Simulation summary

We ran PBEsol on a neutral vanadium-on-Ta antisite in TaNbVN3 (P3) (periodic cell with 36 atoms) and found that its DOS near E_F (about ±0.4 eV) is 0.227 states/eV per atom.
We ran rSCAN on Cd substituting for Au in AuAg (R-3m) (25% Cd) and found that its DOS near E_F (about ±0.4 eV) is 0.282 states/eV per atom.
We ran RPBE on CSi3 (R-3) (remark: doubtful) and found that its DOS near E_F (about ±0.4 eV) is 0.147 states/eV per atom.
When a Sb dopant on a Nb site (Sb_Nb) in ordered Ta0.5Nb0.5C (P-3m1) (12.5% Sb-doped) is calculated with PBE, the DOS near E_F (about ±0.4 eV) is 0.353 states/eV per atom.
When AlCu (R-3m) is calculated with PBE, the DOS near E_F (about ±0.4 eV) is 0.310 states/eV per atom.
When a neutral Li vacancy defect (Vac_Li) (13-fold site) in Li15Si4 (I-43d) (periodic cell with 38 atoms) is calculated with PBE (remark: doubtful), the DOS near E_F (about ±0.4 eV) is 0.299 states/eV per atom.
We ran PW91 on a B dopant on a C site (B_C) in Mn3AlC (Pm-3m) (25% B-doped) and found that its DOS near E_F (about ±0.4 eV) is 0.836 states/eV per atom, its spin polarization ratio near the Fermi energy is -29.66 %, its cell spin magnetic moment is 15.87 Bohr magnetons and its highest spin moment of any atom is 1.355 Bohr magnetons.
When a Sc dopant on a Ti site (Sc_Ti) (3-fold site) in Ti8C5 (R-3m) (site fraction 1/16) is calculated with PBE (remark: doubtful: the average over energy may be far from the value at the Fermi level itself, and can even change the other way), the DOS near E_F (about ±0.4 eV) is 0.535 states/eV per atom.
We ran r2SCAN+D3(BJ) on O substituting for N (site 2 of 3) in HfTi4N5 (R-3m) (1 in 20) and found that its DOS near E_F (about ±0.4 eV) is 0.380 states/eV per atom.
When a neutral In vacancy in InP3 (R-3m) (32-atom cell) is calculated with PBE+D3(BJ), the DOS near E_F (about ±0.4 eV) is 0.297 states/eV per atom.
When ordered Ga0.5Al0.25In0.25As0.75Sb0.25 (Pmm2) is calculated with PBEsol, the DOS near E_F (about ±0.4 eV) is 0.033 states/eV per atom and the mixing energy relative to Ga2Al2As3Sb and Ga2In2As3Sb in the Pmm2 structure is -1.502 meV atom⁻¹.
When a Ga dopant on a Si site (Ga_Si) (site 1 of 2) in Ge3Si2C (P3m1) (site fraction 1/8) is calculated with PBE, the DOS near E_F (about ±0.4 eV) is 0.123 states/eV per atom.